Computed values

transition-state theory on r2SCAN+rVV10 run on non-crystalline Al₂O₃ with 7.2 surface OH groups per square nanometer, reaction O-[C3H9Si]* + WCl5 → O-WCl4* + [C3H9Si]Cl at a full inhibitor layer of (dimethylamino)trimethylsilane (bound by SiMe3(NMe2) + H* → SiC3H9* + C2H7N; 2.7 per nm²), 1.11 nm² cell, gas at 10 Pa (remark: not checked against measurements; one patch of a glass that a learned potential made; the slab has a lower form; with estimated vibrations) finished: log10 A (s⁻¹), reaction from the adsorbed state, 400 °C = 11.1, log10 k_fwd (k_fwd in s⁻¹, adsorbed reactant) at 400 °C = 1.6
transition-state theory on r2SCAN+rVV10 run on clean Ru(0001), reaction [C5H7O2]* + Ru(chd)(CO)3 → [C5H7O2]Ru(chd)(CO)2* + CO (Ru(chd)(CO)3 = tricarbonyl(1,3-cyclohexadiene)ruthenium) at a full inhibitor layer of acetylacetone (enol) (bound by Hacac → C5H7O2* + ½ H2; 2.5 per nm²), less one molecule per cell,, 1.57 nm² cell, gas at 10 Pa (remark: not checked against measurements; an unconfirmed saddle; with estimated vibrations) finished: log10 A (s⁻¹), reaction from the adsorbed state, 250 °C = 13.1, log10 k_fwd (k_fwd in s⁻¹, adsorbed reactant) at 250 °C = -13.9
transition-state theory on r2SCAN+rVV10 run on bare W(110), reaction Hf(NEtMe)4 → Hf(NEtMe)3* + NEtMe* (Hf(NEtMe)4 = tetrakis(ethylmethylamido)hafnium), 1.13 nm² cell, gas at 10 Pa (remark: this method missed its lab check on sticking probabilities; crowded by its periodic images; with estimated vibrations) finished: log10 A (s⁻¹), reaction from the adsorbed state, 250 °C = 13.1, log10 k_fwd (k_fwd in s⁻¹, adsorbed reactant) at 250 °C = 7.5
transition-state theory on r2SCAN+rVV10 run on methylated amorphous SiO₂ with 2.8 Si-CH₃/nm² and 1.4 OH/nm² (model of SiOCH), reaction [C4H7O2]* + Ru(tmm)(CO)3 → [C4H7O2]Ru(tmm)(CO)2* + CO (Ru(tmm)(CO)3 = tricarbonyl(trimethylenemethane)ruthenium) at a full inhibitor layer of butanoic acid (bound by nPrCOOH + OH* → C4H7O2* + H2O; 0.7 per nm²), 1.45 nm² cell, gas at 10 Pa (remark: not checked against measurements; an unconfirmed saddle; one patch of a glass that a learned potential made; the slab may have a lower form; with estimated vibrations) finished: log10 A (s⁻¹), reaction from the adsorbed state, 250 °C = 13.1, log10 k_fwd (k_fwd in s⁻¹, adsorbed reactant) at 250 °C = -5.8
transition-state theory on r2SCAN+rVV10 run on β-Si₃N₄(0001) slab carrying 6.0 OH and 6.0 NH surface groups per nm², reaction Mo(C6H6)2 → Mo(C6H6)* + C6H6, 1.50 nm² cell, gas at 10 Pa (remark: this method missed its lab check on sticking probabilities; a lower path may exist; an upper limit; from a constrained structure, not a true saddle; the slab has a lower form; with estimated vibrations) finished: log10 A (s⁻¹), reaction from the adsorbed state, 250 °C = 12.6, log10 k_fwd (k_fwd in s⁻¹, adsorbed reactant) at 250 °C = -15.3
transition-state theory on r2SCAN+rVV10 run on amorphous HfO2 with 6.7 OH per nm², reaction [C4H9S]* + HfCp(NMe2)3 → NMe2* + [C4H9S]Hf(C5H5)(NMe2)2 (HfCp(NMe2)3 = (cyclopentadienyl)tris(dimethylamido)hafnium) at a full inhibitor layer of butanethiol (bound by BuSH + OH* → C4H9S* + H2O; 3.3 per nm²), less one molecule per cell,, 1.19 nm² cell, gas at 10 Pa (remark: not checked against measurements; from a constrained structure, not a true saddle; one patch of a glass that a learned potential made; the constraint may raise the top; the products lie above the transition state; with estimated vibrations) finished: log10 A (s⁻¹), reaction from the adsorbed state, 250 °C = 11.5, log10 k_fwd (k_fwd in s⁻¹, adsorbed reactant) at 250 °C = -0.7
transition-state theory on r2SCAN+rVV10 run on clean Cu(111), reaction HfCp(NMe2)3 → Hf(C5H5)(NMe2)2* + NMe2* (HfCp(NMe2)3 = (cyclopentadienyl)tris(dimethylamido)hafnium) at a full inhibitor layer of 3-hexyne (bound by hexyne → C6H9* + ½ H2; 2.7 per nm²), 1.48 nm² cell, gas at 10 Pa (remark: not checked against measurements; from a constrained structure, not a true saddle; with estimated vibrations) finished: log10 A (s⁻¹), reaction from the adsorbed state, 250 °C = 9.8, log10 k_fwd (k_fwd in s⁻¹, adsorbed reactant) at 250 °C = -19.7
transition-state theory on r2SCAN+rVV10 run on clean TiN (100) facet, reaction Mo(cht)(CO)3 → C10H7MoO3* + H* (by C-H scission, on the surface's metal atoms; Mo(cht)(CO)3 = tricarbonyl(cycloheptatriene)molybdenum) at a full inhibitor layer of butanal (bound by butanal → C4H7O* + ½ H2; 5.6 per nm²), 1.78 nm² cell, gas at 10 Pa (remark: not checked against measurements; a higher saddle may lie on the way; its electronic state is in doubt; with estimated vibrations) finished: log10 A (s⁻¹), reaction from the adsorbed state, 250 °C = 10.8, log10 k_fwd (k_fwd in s⁻¹, adsorbed reactant) at 250 °C = -26.9
transition-state theory on r2SCAN+rVV10 run on bare Mo(110), reaction [C4H7O]* + Hf(NMe2)4 → NMe2* + [C4H7O]Hf(NMe2)3* (Hf(NMe2)4 = tetrakis(dimethylamido)hafnium) at a full inhibitor layer of butanal (bound by butanal → C4H7O* + ½ H2; 5.9 per nm²), 1.54 nm² cell, gas at 10 Pa (remark: not checked against measurements; from a constrained structure, not a true saddle; with estimated vibrations) finished: log10 A (s⁻¹), reaction from the adsorbed state, 250 °C = 9.1, log10 k_fwd (k_fwd in s⁻¹, adsorbed reactant) at 250 °C = -46.1
transition-state theory on r2SCAN+rVV10 run on clean Co(0001), reaction Mo(MeCp)(CO)2(NO) → C8H6MoNO3* + H* (by C-H scission; Mo(MeCp)(CO)2(NO) = dicarbonyl(methylcyclopentadienyl)(nitrosyl)molybdenum), 0.84 nm² cell, gas at 10 Pa (remark: this method missed its lab check on sticking probabilities; other bonds change too; with estimated vibrations) finished: log10 A (s⁻¹), reaction from the adsorbed state, 250 °C = 13.2, log10 k_fwd (k_fwd in s⁻¹, adsorbed reactant) at 250 °C = 1.0